Computed values

Ag<sub>2</sub>HgSiSe<sub>3</sub>Te in Cm, (010)-oriented surface, t<sub>film</sub> = 8.3 Å; HISS+SOC; calculated smallest direct gap 2.380 eV